First-principles data

With r²SCAN, we obtain for orthorhombic YScCo₂Ga [#44] an average Bader charge of Y of 1.50 e, an average Bader charge of Sc of 1.48 e, an average Bader charge of Co of -1.14 e and an average Bader charge of Ga of -0.71 e. With r²SCAN, we obtain for RaFe$_{2}$P$_{2}$ [I4/mmm, tetragonal] a N(E$_{F}$) including spin-orbit coupling of 0.10 per eV per atom. With r2SCAN+rVV10, we obtain for Bi$_{4}$Te$_{5}$Se [C2/m, monoclinic] an interband contribution to ε$_{2}$ at 0.5 eV of 6.3, an interband contribution to ε$_{2}$ at 0.75 eV of 15, an interband contribution to ε$_{2}$ at 1 eV of 21, an interband contribution to ε$_{2}$ at 1.25 eV of 30, an interband contribution to ε$_{2}$ at 1.5 eV of 28 and an interband contribution to ε$_{2}$ at 2 eV of 23. With r²SCAN, we obtain for Y$_{3}$Pd$_{12}$Sb [P4/mmm, tetragonal] a PDOS(E$_{F}$) of yttrium 4d orbitals per eV per atom of Y of 0.29, a PDOS(E$_{F}$) of palladium 4d orbitals per eV per atom of Pd of 0.12, a PDOS(E$_{F}$) of antimony 5s orbitals per eV per atom of Sb of 0.027 and a PDOS(E$_{F}$) of antimony 5p orbitals per eV per atom of Sb of 0.49. With r²SCAN, we obtain for VCr$_{2}$B$_{4}$ [Immm, orthorhombic] a C11 of 586 GPa, a C12 of 100 GPa, a C13 of 99.6 GPa, a C22 of 359 GPa, a C23 of 87.7 GPa and a C33 of 546 GPa. Calculations on Sr$_{5}$Ir [Pmma, orthorhombic] with r²SCAN yield an average Bader charge of Sr of 0.57 e and an average Bader charge of Ir of -2.85 e. With r2SCAN shifted to the HSE06 gap + SOC, we obtain for CaBi$_{4}$S$_{7}$ [Cm, monoclinic] a n$_{∞}$ of 3.38, an optical dielectric constant of 11.5, a 589 nm refractive index of 4.08, a Δn (long-wavelength limit) of 0.351, a Δn(589 nm) of 0.439 and a photon energy hν at the 1 per micron onset of direct absorption of 1.17 eV. With r²SCAN, we obtain for KLi$_{4}$Pd$_{3}$F$_{12}$ [Im$\bar{3}$, cubic] a n(K 3p) per atom summed over filled states of 6.0, an E$_{F}$-referenced center of mass of the occupied K 3p partial DOS of -11.33 eV, a n(Pd 4d) per atom summed over filled states of 8.3, an E$_{F}$-referenced center of mass of the occupied Pd 4d partial DOS of -1.90 eV, a n(F 2p) per atom summed over filled states of 5.7 and an E$_{F}$-referenced center of mass of the occupied F 2p partial DOS of -4.20 eV. Calculations on Sc$_{6}$SnP$_{2}$Se$_{3}$ [C2/m, monoclinic] with r²SCAN yield a N(E$_{F}$) including spin-orbit coupling of 0.38 per eV per atom. With r2SCAN+rVV10, we obtain for Ag2Sc2USe6 [C2/m] a conduction-band effective mass along b of 2.9 m₀, an effective electron mass at 11° to the a direction of 3.2 m₀ and an effective mass of electrons at an angle of 11° to the normal of the ab plane of 13 m₀. Calculations on BaAg$_{2}$SiTe$_{3}$Se [Cm, monoclinic] with r2SCAN+rVV10 yield a n(Ag 4d) per atom summed over filled states of 9.9, an occupied Ag 4d band centre relative to the VBM of -4.47 eV, a n(Ba 5p) per atom summed over filled states of 6.0, an occupied Ba 5p band centre relative to the VBM of -14.11 eV, a n(Si 3p) per atom summed over filled states of 2.4 and a n(Te 5s) per atom summed over filled states of 1.8. Calculations on Sr$_{4}$CdZn [P4/mmm, tetragonal] with r²SCAN yield a mean atoms-in-molecules (AIM) basin volume for Sr of 31.0 Å³, a mean atoms-in-molecules (AIM) basin volume for Cd of 57.0 Å³ and a mean atoms-in-molecules (AIM) basin volume for Zn of 52.8 Å³. With r2SCAN+rVV10, we obtain for C$_{13}$H$_{13}$ClO$_{5}$ [C2, monoclinic] a mean atoms-in-molecules (AIM) basin volume for C of 8.4 Å³, a mean atoms-in-molecules (AIM) basin volume for H of 5.8 Å³, a mean atoms-in-molecules (AIM) basin volume for O of 15.8 Å³ and a mean atoms-in-molecules (AIM) basin volume for Cl of 30.0 Å³. Calculations on K$_{2}$YBiTe$_{4}$ [P2/m, monoclinic] with r2SCAN+rVV10 yield a n(K 3p) per atom summed over filled states of 6.0, an occupied K 3p band centre relative to the VBM of -13.56 eV, a n(Y 4d) per atom summed over filled states of 1.8, a n(Bi 6s) per atom summed over filled states of 2.0, an occupied Bi 6s band centre relative to the VBM of -10.18 eV and a n(Bi 6p) per atom summed over filled states of 2.5. With r²SCAN, we obtain for Sr$_{2}$Cu$_{3}$InGa$_{4}$ [P$\bar{4}$m2, tetragonal] a ρλ figure of merit along the worst transport axis of 23.4 ×10⁻¹⁶ Ω m². Calculations on V2FeNi6 [C2/m] with r²SCAN yield a net spin moment of 0.23 μB per atom.